{"formula": "rhombohedral Mg6S5Te", "sg": "R3", "xc": "r2SCAN meta-GGA", "ΔH_f [eV per atom]": -1.53}
{"formula": "trigonal NbIrLaO6", "sg": "P-31c", "xc": "r2SCAN meta-GGA", "largest on-site spin moment [μB]": 0.635}
{"formula": "cubic C4H12Br4FeP", "sg": "F-43m", "case": "under 2 GPa", "xc": "GW (G0W0@r²SCAN)", "calculated band gap [eV]": 4.06}
{"formula": "tetragonal MoMgBa2O6", "sg": "P4/mmm", "case": "ordered P4/mmm structure with 33% unlike-atom pairs", "xc": "DFT (PBEsol)", "average volume per atom [Å3/atom]": 13.3}
{"formula": "tetragonal InTa2", "sg": "I4/mmm", "xc": "RPA@r²SCAN", "ΔH_f [eV per atom]": 0.07}
{"formula": "monoclinic VAg3F7", "sg": "Cm", "case": "with the lattice vectors of Ag3MnF7", "xc": "MS-PBEl", "largest on-site spin moment [μB]": 1.084}
{"formula": "monoclinic TiZrSe4", "sg": "P2/m", "case": "under biaxial strain of -3% in the (001) plane", "xc": "r²SCAN+rVV10", "calculated band gap [eV]": 0.00}
{"formula": "monoclinic SrBaGeS4", "sg": "P2_1/m", "case": "-0.8% uniaxial deformation along [100]", "xc": "HSE06 hybrid DFT", "calculated band gap [eV]": 3.64}
{"formula": "rhombohedral Ga3AuZr2", "sg": "R-3m", "case": "under biaxial strain of +1.2% in the (11-20) plane", "xc": "HSE06 hybrid DFT", "calculated band gap [eV]": 0.00}
{"formula": "orthorhombic Pb2Si2CGe3", "sg": "Cmm2", "xc": "HSE12s", "calculated band gap [eV]": 0.00}
{"formula": "trigonal BiCaF6", "sg": "P-3", "xc": "SevenNet-l3i5 (machine-learned potential)", "remark": "doubtful", "aggregate shear-wave velocity V_S [km/s]": 2.227, "θ_D from the mean sound velocity [K]": 260.8}
{"formula": "triclinic PbCu2BeTe4", "sg": "P1", "xc": "HSE06 hybrid DFT", "calculated band gap [eV]": 0.00}